1. TiN(111) having a complete layer of O at the next N positions with H on one O in three, as against amorphous SiO₂ with 4.1 OH/nm², initial uptake of tetrakis(dimethylamido)molybdenum with no inhibitor, precursor at 10 Pa: transition-state theory on r²SCAN+rVV10 (no better than guessing on published processes) (remark: this method missed its lab check on sticking probabilities; first steps on ideal surfaces, not a film's selectivity; one patch of a glass that a learned potential made; the slab has a lower form; this approach missed its lab check on selectivity; uptake on SiO2 may be too high; uptake on oxidised TiN is rough) log₁₀ of the uptake-rate ratio of oxidized TiN to SiO₂ at 150 °C 0.0, log₁₀ of the uptake-rate ratio of oxidized TiN to SiO₂ at 250 °C 0.0, log₁₀ of the uptake-rate ratio of oxidized TiN to SiO₂ at 350 °C -0.6